Calculated properties

Within r²SCAN on r²SCAN+rVV10 geometries, a free-standing (100) film of 6 cation layers cut from antipolar orthorhombic (Pbca) ZrO2 (indexed on a 10.1 × 5.3 × 5.1 Å cell, 1×2 cell, bare) (remark: not checked against measurements) is found to have a surface energy (mean of both faces) of 1.88 J/m², an energy relative to the bulk monoclinic (P21/c) phase of 562.6 meV per cation, an energy of the crystal that it was cut from relative to the bulk monoclinic (P21/c) phase of 39.8 meV per cation and a magnitude of the difference between its faces' vacuum levels of 0.00 eV. the aqueous conversion of [Ru(C3H2O4)(H2O)4]⁺ (octahedral, doublet, ligand bound by 2 carboxyl O) to [Ru(C3H3O4)(OH)(H2O)4]⁺ (octahedral, doublet, ligand bound by 1 carboxyl O, protonated at carboxyl O) (balanced by liquid water; ligand, in any protonation state: malonate) was studied in PBE0-D3(BJ)/SMD//B3LYP-D4 with no outer waters (remark: not checked against measurements), where its standard Gibbs energy change at 25 °C equals 10.6 kJ/mol. Within r²SCAN+rVV10, the reaction H(g) → H(surface) on initially bare Pd(111), after adsorbing 1.3 H per nm² (0.79 nm² cell) (remark: this method missed its lab check; its electronic state is in doubt; r2SCAN+rVV10's magnetism here may be an artefact) is found to have a mean reaction energy (from zero up to this coverage) of -2.97 eV. Within HSE06 (relaxed in HSE06), H_i defect in amorphous In-Zn oxide, cation ratio In:Zn = 5:1 (simulation cell of 174 atoms, sample ID 2, Fermi level at the conduction band bottom, energies vs. ½H$_2$) (remark: a learned potential made the glass; not checked against measurements) is found to have a formation energy at the most stable site (charge +1) of -1.55 eV, a formation energy at the most stable site (charge -1, counting only the hydride at -1) of 1.20 eV and a formation energy at the most stable site (charge -1, as a hydroxyl beside two trapped electrons) of 0.28 eV.